First-principles data

crystal, space group, system, measured, theory, remark, result
tetragonal Hf2TiGe2, P4/mbm, -, -, HISS, -, computed band gap 0.0 eV
Sr4CaO5, I4/m, "(110) surface, 11.3 Å film", -, HSE06, -, surface energy 0.9 J/m2
Ti2VSi6, C222, "neutral V-on-Si antisite (next to 5 Si, 2 Ti and 3 V), 36-atom cell", -, BEEF-vdW, -, density of states within about 0.4 eV of the Fermi level 0.444 states/eV per atom
monoclinic Sc4GeS2, P2_1/m, "Pb incorporated on the Ge sublattice, on 1 of 4 sublattice sites", -, HSE06, -, substitution energy 0.9 eV
Fe3Pt, -, "(100)-oriented film, approximately 7 Å thick", -, PBEsol, -, lattice constant a 3.659 Å; lattice constant b 14.84 Å; mean distance to the nearest neighbour 2.502 Å; height between the outermost atoms 5.594 Å
(100) tetragonal ordered Ga0.2Al0.8Sb surface, I-4m2, 8.7 Å thick, -, r²SCAN, -, surface energy 0.6 J/m2
(11-20) hexagonal CsZnAs surface, P-6m2, 4.2 Å thick, -, HSE06, -, computed band gap 1.8 eV
trigonal AuAgF6, P312, "Cd incorporated on the Ag sublattice, on 1 of 6 sublattice sites", -, vdW-DF2, doubtful: it includes the strain energy of another functional's geometry, substitution energy -2.5 eV
monoclinic Ba3Hf3AsP5, Cm, -, -, r²SCAN, -, transverse speed of sound in a polycrystal 2.702 km/s; elastic Debye temperature 305.4 K
orthorhombic InGa5P6, Pmm2, "Zn incorporated on the Ga sublattice (site 3 of 3), on 1 of 10 sublattice sites", -, LDA, doubtful: it includes the strain energy of another functional's geometry, substitution energy 0.9 eV
trigonal Ti2Ru2NiAl, P3m1, "neutral Al-on-Ti antisite defect (next to 3 Al, 3 Ni, 5 Ru and 3 Ti), vs. pure elements, 36 atoms/cell", -, HSE06, doubtful: it includes the strain energy of another functional's geometry, formation energy -0.6 eV
Sr4Mg2In6Al7Cd, C2, close pair, -, OFR2, doubtful: it includes the strain energy of another functional's geometry, interaction energy of the pair (negative for attraction) 0.095 eV
L12 VPt3, -, -, "VPt3 (phase not stated): ordered moment = 1 μB (for V, 1.7 K, atomically ordered)", LAK, -, density of states within about 0.4 eV of the Fermi level 0.791 states/eV per atom; spin polarisation near the Fermi level 49.57 %; largest spin moment on one atom 1.684 μB
(010) orthorhombic Hf2Nb2CN2 surface, Imm2, 11.1 Å thick, -, r²SCAN, -, computed band gap 0.0 eV
tetragonal Mg2MnCoNi4N2, I4/mmm, -, -, SevenNet-0 (machine-learned potential), not the ground state, volume 11 Å³/atom
orthorhombic Cd3Se2Te, Fdd2, -, -, PBEsol, -, volume 30 Å³/atom
tetragonal V2Mn3Al, P4/mmm, -, -, SOGGA, doubtful, net magnetic moment 0.4 μB/atom
MgPb3S3Se, P1, "neutral Mg vacancy, 32-atom cell", -, HSE06, -, computed widest gap near the Fermi level 1.389 eV; computed gap between filled and empty levels 0.000 eV
(010) monoclinic SrLaCuTe3 surface, P2_1/m, 8.7 Å thick, -, r2SCAN+D3(BJ)-ATM, -, surface energy 0.7 J/m2
Ta2NbWC3, R3m, -, -, HISS, -, density of states within about 0.4 eV of the Fermi level 0.288 states/eV per atom
rhombohedral cesium hexafluoroiodate(V), R-3, "S incorporated on the F sublattice, on 1 of 18 sublattice sites", -, PBEsol, -, lattice constant a 8.218 Å; lattice constant c 8.573 Å; mean distance from the doped site to its nearest neighbour 2.266 Å; change in volume per atom 5.483 %
Hf3S2Se2Te2, C2, "sheet, 1 layer", -, HSE06+D3, -, computed band gap 1.0 eV
monoclinic Cu2SiS3, -, "Bi incorporated on the Si sublattice, on 1 of 6 sublattice sites", -, r²SCAN, -, substitution energy 2.0 eV
TlCu2InCl6, R-3, "Ti substituting for In, 1 in 4", -, PBEsol, -, computed widest gap near the Fermi level 1.075 eV; computed gap between filled and empty levels 0.000 eV